Simulation summary

formula  system  theory  remark  smallest bonded Hf–O distance [Å]  longest Hf-O bond distance [Å]
hydroxylated monoclinic (1̄11) HfO₂ with surface densities of 2.3 × 10¹⁴ cm⁻² terminal OH, 2.3 × 10¹⁴ cm⁻² bridging OH and 2.3 × 10¹⁴ cm⁻² H₂O  surface Hf atom (bonded to 6 O; 2.3 Å below the adsorbate-free surface's top heavy atom) beside intact adsorbed hexafluoroacetylacetone (enol), adsorption density 0.76 nm⁻²  r²SCAN+rVV10  at best metastable, as a reacted form is lower; a bond of the surface opens  1.97  2.24